CH3CH(CH3)CH3 adsorbed on Al-terminated Ni2Al3(10-11); detailed balance with unit sticking on rev-vdW-DF2 (remark: this method missed its lab check on binding energies); log10 of the thermal desorption rate constant k_des in s⁻¹ at 200 °C 11.3; log10 of the thermal desorption rate constant k_des in s⁻¹ at 300 °C 11.9; log10 of the thermal desorption rate constant k_des in s⁻¹ at 400 °C 12.3